Computed values

Hf (P63/mmc), interstitial Rh (Rh_{i}) diffusion by r2SCAN => magnetic moment of Rh at the transition state 0 μB, defect relaxation volume in the saddle-point configuration 19.2 Å³, shortest Rh-Hf interatomic distance at the saddle point 2.39 Å